DFT results

3C-SiC in F-43m, P on Si's site next to interstitial H, in its lowest form at each charge / DFT-r2SCAN (remark: the pair may not be bound; not checked against measurements) / lowest principal value of the elastic dipole (positive if it expands the crystal) (charge +2, Fermi level at the valence band top) -3.8 eV / middle principal value of the elastic dipole (positive if it expands the crystal) (charge +2, Fermi level at the valence band top) 1.1 eV / highest principal value of the elastic dipole (positive if it expands the crystal) (charge +2, Fermi level at the valence band top) 3.8 eV
IGZO (InGaZnO4) in P2/m, tungsten–lithium defect pair (W_In–Li_Zn), with its cations ordered, in its lowest form at each charge / DD-r2SCAN (remark: the supercell may bias an open shell's anisotropy; not checked against measurements) / lowest principal value of the elastic dipole (positive if it expands the crystal) (charge 0) -7.0 eV / middle principal value of the elastic dipole (positive if it expands the crystal) (charge 0) -5.8 eV / highest principal value of the elastic dipole (positive if it expands the crystal) (charge 0) -4.1 eV
beta-silicon nitride, gold interstitial (Au_i), in the lowest form on its migration path / DFT-r2SCAN (remark: not checked against measurements) / lowest principal value of the elastic dipole (positive if it expands the crystal) (charge +1, Fermi level at the valence band top) 3.9 eV / middle principal value of the elastic dipole (positive if it expands the crystal) (charge +1, Fermi level at the valence band top) 9.5 eV / highest principal value of the elastic dipole (positive if it expands the crystal) (charge +1, Fermi level at the valence band top) 9.5 eV
α-Al2O3 in R-3c, C on Al's site next to interstitial O, in its lowest form at each charge / DD-r2SCAN (remark: not checked against measurements) / lowest principal value of the elastic dipole (positive if it expands the crystal) (charge -1, Fermi level at the valence band top) 8.3 eV / middle principal value of the elastic dipole (positive if it expands the crystal) (charge -1, Fermi level at the valence band top) 29.2 eV / highest principal value of the elastic dipole (positive if it expands the crystal) (charge -1, Fermi level at the valence band top) 39.5 eV
polar orthorhombic hafnium oxide in Pca21, silicon–fluorine defect pair (Si_Hf–F_O), in its lowest form at each charge / DFT-HSE06 (remark: not checked against measurements) / lowest principal value of the elastic dipole (positive if it expands the crystal) (charge +1, Fermi level at the valence band top) -0.6 eV / middle principal value of the elastic dipole (positive if it expands the crystal) (charge +1, Fermi level at the valence band top) 9.6 eV / highest principal value of the elastic dipole (positive if it expands the crystal) (charge +1, Fermi level at the valence band top) 9.9 eV
wurtzite aluminum nitride in P63mc, iridium dopant on an aluminum site (Ir_Al), in its lowest form at each charge / DFT-HSE06 (remark: not checked against measurements) / lowest principal value of the elastic dipole (positive if it expands the crystal) (charge +1, Fermi level at the valence band top) 2.2 eV / middle principal value of the elastic dipole (positive if it expands the crystal) (charge +1, Fermi level at the valence band top) 5.3 eV / highest principal value of the elastic dipole (positive if it expands the crystal) (charge +1, Fermi level at the valence band top) 8.7 eV
cubic boron arsenide, hydrogen–vacancy defect pair (H_i–V_B), in its lowest form at each charge / HSEsol (remark: not checked against measurements) / lowest principal value of the elastic dipole (positive if it expands the crystal) (charge -1, Fermi level at the valence band top) -4.5 eV / middle principal value of the elastic dipole (positive if it expands the crystal) (charge -1, Fermi level at the valence band top) 1.3 eV / highest principal value of the elastic dipole (positive if it expands the crystal) (charge -1, Fermi level at the valence band top) 4.9 eV
fluorite-type cobalt disilicide in Fm-3m, vacancy–palladium defect pair (V_Co–Pd_Co), in the lowest form on its migration path / DFT-r2SCAN (remark: not checked against measurements) / lowest principal value of the elastic dipole (positive if it expands the crystal) 3.6 eV / middle principal value of the elastic dipole (positive if it expands the crystal) 5.0 eV / highest principal value of the elastic dipole (positive if it expands the crystal) 5.4 eV
rock-salt TiC in Fm-3m, interstitial O, in the lowest form on its migration path / DFT-r2SCAN (remark: not checked against measurements) / lowest principal value of the elastic dipole (positive if it expands the crystal) 5.0 eV / middle principal value of the elastic dipole (positive if it expands the crystal) 5.0 eV / highest principal value of the elastic dipole (positive if it expands the crystal) 25.1 eV
diamond cubic silicon in Fd-3m, iron–aluminum defect pair (Fe_i–Al_Si), in its lowest form at each charge / DFT-r2SCAN / lowest principal value of the elastic dipole (positive if it expands the crystal) (charge +1, Fermi level at the valence band top) 3.6 eV / middle principal value of the elastic dipole (positive if it expands the crystal) (charge +1, Fermi level at the valence band top) 5.3 eV / highest principal value of the elastic dipole (positive if it expands the crystal) (charge +1, Fermi level at the valence band top) 7.4 eV
α-quartz silica in P3221, vacancy on the oxygen sublattice (V_O), in its lowest form at each charge / DD-r2SCAN (remark: not checked against measurements) / lowest principal value of the elastic dipole (positive if it expands the crystal) (charge +2, Fermi level at the valence band top) -4.2 eV / middle principal value of the elastic dipole (positive if it expands the crystal) (charge +2, Fermi level at the valence band top) -0.9 eV / highest principal value of the elastic dipole (positive if it expands the crystal) (charge +2, Fermi level at the valence band top) 2.8 eV
beta-gallium oxide in C2/m, mercury dopant on a gallium site (Hg_Ga), in its lowest form at each charge / DFT-r2SCAN (remark: not checked against measurements) / lowest principal value of the elastic dipole (positive if it expands the crystal) (charge -1, Fermi level at the valence band top) 13.6 eV / middle principal value of the elastic dipole (positive if it expands the crystal) (charge -1, Fermi level at the valence band top) 15.0 eV / highest principal value of the elastic dipole (positive if it expands the crystal) (charge -1, Fermi level at the valence band top) 18.8 eV
cubic scandium oxide, vacancy on the scandium sublattice (V_Sc), in its lowest form at each charge / DD-r2SCAN (remark: not checked against measurements) / lowest principal value of the elastic dipole (positive if it expands the crystal) (charge -3, Fermi level at the valence band top) 9.0 eV / middle principal value of the elastic dipole (positive if it expands the crystal) (charge -3, Fermi level at the valence band top) 9.0 eV / highest principal value of the elastic dipole (positive if it expands the crystal) (charge -3, Fermi level at the valence band top) 18.0 eV
diamond (carbon), indium on a lattice site (In_C), in its lowest form at each charge / DFT-HSE06 / lowest principal value of the elastic dipole (positive if it expands the crystal) (charge 0) 39.0 eV / middle principal value of the elastic dipole (positive if it expands the crystal) (charge 0) 50.7 eV / highest principal value of the elastic dipole (positive if it expands the crystal) (charge 0) 50.7 eV
L12 scandium trialuminide, lithium dopant on an aluminum site (Li_Al) / DFT-r2SCAN (remark: not checked against measurements) / lowest principal value of the elastic dipole (positive if it expands the crystal) 1.0 eV / middle principal value of the elastic dipole (positive if it expands the crystal) 1.0 eV / highest principal value of the elastic dipole (positive if it expands the crystal) 1.7 eV
bixbyite indium oxide in Ia-3, phosphorus dopant on an oxygen site (P_O), in its lowest form at each charge / DFT-r2SCAN (remark: not checked against measurements) / lowest principal value of the elastic dipole (positive if it expands the crystal) (charge +1, Fermi level at the valence band top) 8.7 eV / middle principal value of the elastic dipole (positive if it expands the crystal) (charge +1, Fermi level at the valence band top) 14.7 eV / highest principal value of the elastic dipole (positive if it expands the crystal) (charge +1, Fermi level at the valence band top) 27.5 eV